DFT results

According to r2SCAN+rVV10, I-42d CuInSe2(110) on I-42d CuInS2(110) (remark: this method missed its lab check) has a CBO (CuInSe₂ − CuInS₂) of -0.14 eV.
At the r2SCAN+rVV10 with HSE06 band edges level, GaP(110) [F4̄3m]/BeTe(110) [F4̄3m] (remark: this method missed its lab check) shows a CBO (GaP − BeTe) of -0.43 eV.
According to r2SCAN+rVV10 with HSE06 band edges, GaAs(100) [F4̄3m]/BeTe(100) [F4̄3m], fit 2 (remark: this method missed its lab check) has a CBO (GaAs − BeTe) of -1.07 eV.
According to HSE06 hybrid DFT, F-43m ZnSe(110) on I-42d CuGaSe2(110) (remark: this method missed its lab check) has a CBO (ZnSe − CuGaSe₂) of 0.21 eV.